Calculated properties

scalar-relativistic r²SCAN predicts that the isolated neutral K–Co diatomic system (μ < 0 if Co is δ−, lowest-energy electronic solution found) has an electric dipole moment at an internuclear distance of 1.1 Å of 1.67 D, an electric dipole moment at an internuclear distance of 1.2 Å of 1.12 D, an electric dipole moment at an internuclear distance of 1.3 Å of 0.43 D, an electric dipole moment at an internuclear distance of 1.4 Å of -0.33 D, an electric dipole moment at an internuclear distance of 1.5 Å of -1.11 D and an electric dipole moment at an internuclear distance of 1.6 Å of -4.94 D.
RPBE//r²SCAN+rVV10 gives dicarbonyl(cyclopentadienyl)cobalt adsorbed on clean TiN(100) (lateral cell area: 1.16 nm²) (remark: not checked against measurements; the adsorbed molecule has a nearly broken bond) a molecular adsorption energy (negative if bound) of -0.07 eV.
r²SCAN+rVV10//rev-vdW-DF2 gives PH adsorbed on Pt(111) (remark: the same calculation in rev-vdW-DF2 missed its lab check) an E_form using PH3 gas and H2 gas as references of -2.73 eV.
DFT (r2SCAN) predicts that Y on Ti's site in tetragonal BaTiO3 (space group P4mm) (remark: the perfect host is probably unstable at 0 K) has a distance between Y and its nearest neighbor O in the 0 charge state of 2.16 Å, an Y dopant offset from the lattice site at q = 0 of 0.08 Å, a distance between Y and its nearest neighbor O in the -1 charge state of 2.16 Å and an Y dopant offset from the lattice site at q = -1 of 0.08 Å.
DFT (r2SCAN) gives Sc-substituted wurtzite GaN (25% cation-site substitution) ((0001) growth plane, -1% biaxial strain, disorder represented by a single quasi-random Ga36Sc12N48 supercell) (remark: not checked against measurements) a static dielectric tensor component ε11 = ε22 at constant strain (3 ∥ c) of 10.25 and a c-axis static dielectric constant, strain-clamped of 12.12.
ωB97X-D3(BJ) predicts that the vapor-phase conversion of GeCl4 and SiH3N(CH3)2 into GeCl3N(CH3)2 and SiH3Cl by exchange of ligands has a change in entropy from reactants to products at 298 K and 1 bar of 1.0 J/(mol K) and a ZPE correction to ΔH_rxn of 0.4 kJ/mol.
r²SCAN+rVV10 predicts that a Cl atom (bonded to Al; accepting 2 H bonds from N) of intact adsorbed AlMe2Cl on amorphous Si3N4 bearing 4.3 NH2 groups and 4.3 NH groups per square nanometer (surface coverage 0.86 nm⁻²) (remark: one small patch, and a learned potential made the glass; the surface is metastable, as it has a lower form) has a chlorine–aluminum bond length of 2.22 Å, a shortest H-bond length H···A (accepted from N) of 2.34 Å and a height above the topmost non-hydrogen atom of the adsorbate-free surface of 0.8 Å.
ωB97X-D3(BJ) predicts that gaseous CH3CF2⁺ (singlet, cation of: 1,1-difluoroethyl radical) has a C–F bond length of 1.251 Å, a C–C distance of 1.450 Å, a minimum bond length d_min(C–H) of 1.091 Å and a longest C-H bond of 1.105 Å.
RPA+rSE@PBEsol//r²SCAN+rVV10 predicts that HfCl4 adsorbed on bare Si(111), with adatoms and rest atoms (2×2) (intact molecule, surface coverage 0.65 nm^-2) (remark: not checked against measurements; partly dissociated, with a bond stretched by over 18%; at best metastable, as a reacted form is lower in r2SCAN+rVV10) has an E_ads (negative for stable adsorption) of -1.43 eV.
rev-vdW-DF2 gives the reaction Al(C2H5)2(Cp)* → Al(C2H5)2* + (Cp)* on Al-terminated Al3Ti(110) (remark: the barrier may be far too high, as the path may not begin at the reactant's lowest pose; DFT didn't follow the whole path) an Al-C separation at the saddle point for the dissociating bond of 2.15 Å, a modulus of the imaginary harmonic frequency of the transition structure on a rigid slab of 72 1/cm, a Bader charge on the adsorbate in the transition state (net) of -0.21 e and a ZPE(TS) − ZPE(reactant state) of -0.03 eV.
ωB97M-V//ωB97X-D3(BJ) gives the gas-phase dissociative electron attachment e⁻ + GeOF → GeO⁻ + F (remark: not checked against measurements) a thermochemical threshold Eth(0 K) of 2.38 eV.
DFT (r2SCAN) gives germanium-doped GaAs (F-43m) with a dopant concentration of 6.9×10²⁰ atoms/cm³ (3.12% of the gallium replaced) (periodic dopants in the neutral charge state, lattice vectors of the r2SCAN-relaxed undoped host) (remark: not checked against measurements; rough, as the carriers share unlike valleys) a calculated ΔEg from dopant-induced strain only of -0.047 eV.
DD-PBE0 on HSE06 geometries predicts that Cr on Al's site in α-Al2O3 (space group R-3c) (charge 0, spin 3/2, about C3 symmetry, nucleus: Al with 6 O at 1.85 to 1.99 Å, 2.64 Å from the atom with the most spin) (remark: the isotropic part lacks core polarization) has an isotropic component of the aluminum-27 hyperfine interaction of 0.38 MHz and a b(²⁷Al) = (A∥ − A_iso)/2 of 0.97 MHz.
r²SCAN+rVV10 predicts that wz-GaN:Sr,Sn with 12.5% Sr and 12.5% Sn as percentages of all cation sites (cell and ions relaxed to zero stress, single Ga36Sr6Sn6N48 SQS cell) has an effective number of nearest neighbors of Ga of 3.9, a mean bond length at Ga sites of 1.960 Å, an effective number of nearest neighbors of Sn of 4.0, a mean bond length at Sn sites of 2.077 Å, an effective number of nearest neighbors of Sr of 4.1 and a mean bond length at Sr sites of 2.399 Å.
DFT (r2SCAN) gives antipolar Pbca-ZrO2 with 6.25% of the host cations replaced by lanthanum and 6.25% by tantalum (cell and ions relaxed to zero stress, single Zr28La2Ta2O64 SQS cell) (remark: not checked against measurements) a smallest of the three pseudocubic lattice parameters of 5.082 Å, a bpc (apc ≤ bpc ≤ cpc) of 5.130 Å and a longest pseudocubic lattice parameter of 5.285 Å.
B2GP-PLYP-D3(BJ)//ωB97X-D3(BJ) gives the gas-phase dissociative ionization e⁻ + CoI(CO) → CoI⁺ + CO + 2 e⁻ (remark: not checked against measurements) a thermochemical threshold Eth(0 K) of 10.52 eV.
hybrid DFT (HSE06) gives the complex formed by interstitial H and an Al-on-Si substitution (H_i–Al_Si) in sinoite (disilicon dinitride oxide) (+1 charge state, S = 1/2, symmetry close to C1) a summed spin population Σρ(Al) of 0.00 electrons, a summed spin population Σρ(H) of 0.00 electrons, a summed spin population Σρ(N) of 0.93 electrons, a summed spin population Σρ(O) of 0.08 electrons and a summed spin population Σρ(Si) of -0.01 electrons.
B3LYP-D4/C-PCM gives the first transition state in the aqueous cleavage of the Si-C bond of Si(OSiH3)3-CH3 (a cluster model of a low-k organosilicate) by OH⁻ (3 further explicit waters, etchant at 1 mol/L, associative path; at this point: Si-O forms) a length of the Si–C bond to the leaving group of 1.853 Å, a magnitude of the unstable-mode frequency of 136 1/cm, a forming Si–O bond distance of 2.469 Å and a ∠(incoming group···central atom–leaving group) of 83 deg.
LAK on r²SCAN geometries predicts that an O atom (bonded to 3 Ga; 3.06 Å from the defect) at interstitial H (charge -1; as H on metal; nearest metals Ga at 1.6 Å, Ga at 2.4 Å, Ga at 2.9 Å, Ga at 3.0 Å and Zn at 3.1 Å) in Ga-Zn-O in the amorphous phase (Ga:Zn at. ratio 5:1) (remark: such values missed their lab check; a learned potential made the glass; usually not the lowest form at this charge) has a ¹⁷O quadrupolar coupling constant C_Q of 2.84 MHz.
CCSD(T)//ωB97X-D3(BJ) gives the gas-phase reaction e + RhBr(CO)3 → Rh(CO)3 + Br⁺ + 2e (remark: not checked against measurements) a thermochemical threshold Eth(0 K) of 14.94 eV.
PBEsol ΔSCF on r²SCAN geometries gives interstitial H (H_i) in cubic boron nitride (charge +1, atom: B with 1 H at 1.40 Å and 3 N at 1.46 to 1.51 Å, 1.4 Å from the defect) (remark: such values missed their lab check, which had only other elements) a B 1s core-level binding energy shift from the defect-free crystal of 1.69 eV.
r²SCAN+rVV10 gives tetragonal Hf0.5Zr0.5O2 (P42/nmc) (in-plane cell vectors of the polar phase's (001) plane scaled by +1% biaxial strain, own orientation of lowest energy, one special quasi-random Hf16Zr16O64 cell) an effective number of nearest neighbors of Hf of 6.1, a mean bond length at Hf sites of 2.129 Å, an effective number of nearest neighbors of Zr of 6.2, a mean bond length at Zr sites of 2.144 Å, an effective number of nearest neighbors of O of 3.1 and a mean bond length at O sites of 2.137 Å.
r²SCAN on r²SCAN+rVV10 geometries gives an unsupported 6-cation-layer slab model of the rutile (P42/mnm) TiO2 (101) surface (2 by 1 cell, top and bottom faces each with 2 × (O removed, NH put in its place) per 50 Å² cell) (remark: not checked against measurements; sensitive to the arrangement of H) an absolute value of the vacuum-level discontinuity across the film of 0.01 eV.
ωB97M-V/SMD//B3LYP-D4 gives the aqueous cleavage of the Si-Si bond of Si(OSiH3)3-SiH3 (a cluster model of silicon under its native oxide) by water (in neat water with 3 additional explicit waters, associative route) (remark: this method missed its lab check) a ΔG(isolated reactants → IM3) at 25 °C (bond broken and new group on the center in IM3) of 83.6 kJ/mol and a Gibbs free energy of the product complex relative to the separated reactants at 25 °C of -97.5 kJ/mol.